Simulation summary

At the r2SCAN with semicore states level, the 102 O atoms in amorphous In-Zn oxide (In:Zn = 5:1) (defect-free, quenched sample 6) (remark: such values missed their lab check; a learned potential made the glass) shows a mean size of the quadrupole coupling C_Q of ¹⁷O (over all) of 2.84 MHz, a mean size of the quadrupole coupling C_Q of ¹⁷O (over the 28 bonded to 3 metals) of 4.05 MHz and a mean size of the quadrupole coupling C_Q of ¹⁷O (over the 74 bonded to 4 metals) of 2.38 MHz.
At the LAK on r2SCAN geometries level, amorphous In-Ga-Zn oxide (In:Ga:Zn = 2:1:2) (defect-free) (remark: such values missed their lab check; a learned potential made the glass) shows a mean size of the quadrupole coupling C_Q of ¹⁷O (mean over 7 quenched samples) of 3.04 MHz, a mean size of the quadrupole coupling C_Q of ¹⁷O (lowest of 7 quenched samples) of 2.86 MHz, a mean size of the quadrupole coupling C_Q of ¹⁷O (highest of 7 quenched samples) of 3.20 MHz, a scatter (1σ) of the mean size of the quadrupole coupling C_Q of ¹⁷O (over 7 quenched samples) of 0.13 MHz, a mean size of the quadrupole coupling C_Q of ⁶⁷Zn (mean over 7 quenched samples) of 21.0 MHz and a mean size of the quadrupole coupling C_Q of ⁶⁷Zn (lowest of 7 quenched samples) of 19.0 MHz.
According to r2SCAN with semicore states, the 108 O atoms in a-InGaO (In:Ga = 2:1) (sample 4, generated by quenching, no defect introduced) (remark: such values missed their lab check; a learned potential made the glass) has a mean size of the quadrupole coupling C_Q of ¹⁷O (over all) of 3.38 MHz, a mean size of the quadrupole coupling C_Q of ¹⁷O (over the 43 bonded to 3 metals) of 4.58 MHz and a mean size of the quadrupole coupling C_Q of ¹⁷O (over the 65 bonded to 4 metals) of 2.59 MHz.
At the LAK on r2SCAN geometries level, the 84 O atoms in a-InGaZnO (In:Ga:Zn = 1:3:6) (sample 8, generated by quenching, no defect introduced) (remark: such values missed their lab check; a learned potential made the glass) shows a mean size of the quadrupole coupling C_Q of ¹⁷O (over all) of 3.51 MHz, a mean size of the quadrupole coupling C_Q of ¹⁷O (over the 47 bonded to 3 metals) of 4.40 MHz and a mean size of the quadrupole coupling C_Q of ¹⁷O (over the 37 bonded to 4 metals) of 2.38 MHz.
At the HSE06 on r2SCAN geometries level, a-InGaZnO (In:Ga:Zn = 5:1:3) (pristine structure) (remark: such values missed their lab check; a learned potential made the glass) shows a mean size of the quadrupole coupling C_Q of ¹⁷O (mean over 6 quenched samples) of 3.15 MHz, a mean size of the quadrupole coupling C_Q of ¹⁷O (lowest of 6 quenched samples) of 2.93 MHz, a mean size of the quadrupole coupling C_Q of ¹⁷O (highest of 6 quenched samples) of 3.26 MHz, a scatter (1σ) of the mean size of the quadrupole coupling C_Q of ¹⁷O (over 6 quenched samples) of 0.13 MHz, a mean size of the quadrupole coupling C_Q of ⁶⁷Zn (mean over 6 quenched samples) of 21.1 MHz and a mean size of the quadrupole coupling C_Q of ⁶⁷Zn (lowest of 6 quenched samples) of 19.9 MHz.
At the DFT-r2SCAN level, a-InGaZnO (In:Ga:Zn = 1:1:2) (pristine structure) (remark: such values missed their lab check; a learned potential made the glass) shows a mean size of the quadrupole coupling C_Q of ¹⁷O (mean over 8 quenched samples) of 3.51 MHz, a mean size of the quadrupole coupling C_Q of ¹⁷O (lowest of 8 quenched samples) of 3.29 MHz, a mean size of the quadrupole coupling C_Q of ¹⁷O (highest of 8 quenched samples) of 3.67 MHz, a scatter (1σ) of the mean size of the quadrupole coupling C_Q of ¹⁷O (over 8 quenched samples) of 0.11 MHz, a mean size of the quadrupole coupling C_Q of ⁶⁷Zn (mean over 8 quenched samples) of 22.4 MHz and a mean size of the quadrupole coupling C_Q of ⁶⁷Zn (lowest of 8 quenched samples) of 20.1 MHz.
At the LAK on r2SCAN geometries level, the 78 O atoms in a-InZnO (In:Zn = 1:5) (sample 3, generated by quenching, no defect introduced) (remark: such values missed their lab check; a learned potential made the glass) shows a mean size of the quadrupole coupling C_Q of ¹⁷O (over all) of 2.29 MHz, a mean size of the quadrupole coupling C_Q of ¹⁷O (over the 4 bonded to 3 metals) of 4.07 MHz, a mean size of the quadrupole coupling C_Q of ¹⁷O (over the 71 bonded to 4 metals) of 2.18 MHz and a mean size of the quadrupole coupling C_Q of ¹⁷O (over the 3 bonded to 5 metals) of 2.48 MHz.
According to r2SCAN with semicore states, the 108 O atoms in a-InGaO (In:Ga = 1:1) (sample 5, generated by quenching, no defect introduced) (remark: such values missed their lab check; a learned potential made the glass) has a mean size of the quadrupole coupling C_Q of ¹⁷O (over all) of 4.38 MHz, a mean size of the quadrupole coupling C_Q of ¹⁷O (over the 80 bonded to 3 metals) of 4.93 MHz and a mean size of the quadrupole coupling C_Q of ¹⁷O (over the 27 bonded to 4 metals) of 2.85 MHz.
At the LAK on r2SCAN geometries level, the 102 O atoms in a-GaZnO (Ga:Zn = 5:1) (sample 8, generated by quenching, no defect introduced) (remark: such values missed their lab check; a learned potential made the glass) shows a mean size of the quadrupole coupling C_Q of ¹⁷O (over all) of 4.52 MHz, a mean size of the quadrupole coupling C_Q of ¹⁷O (over the 84 bonded to 3 metals) of 4.87 MHz and a mean size of the quadrupole coupling C_Q of ¹⁷O (over the 16 bonded to 4 metals) of 2.68 MHz.